Computed values

* rhombohedral KGeP (R3m, rhombohedral): hybrid DFT (HSE06) (remark: doubtful: it includes the strain energy of another functional's geometry) energy of formation -0.32 eV per atom
* trigonal Sr2MgSe3 (P-3m1, trigonal): PET-OMAD-S (machine-learned potential) energy of formation -1.77 eV per atom
* monoclinic K6Na6BiP3 (Cm, monoclinic): WC (remark: doubtful: it includes the strain energy of another functional's geometry) energy of formation -0.36 eV per atom
* Mg2ZrTiPt4Bi4 (I-4): SevenNet-l3i5 (machine-learned potential) energy of formation -0.63 eV per atom
* Zr2Nb4FeAs2 (Amm2): DFT-PBEsol energy of formation -0.47 eV per atom
* Al3CoNi (P3m1): hybrid DFT (HSE06) energy of formation -0.45 eV per atom
* trigonal Rh2Cu7 (P-31m, trigonal): SevenNet-l3i5 (machine-learned potential) energy of formation 0.06 eV per atom
* MgLaCu2Sb2 (P-3m1): DFT-PBEsol energy of formation -0.51 eV per atom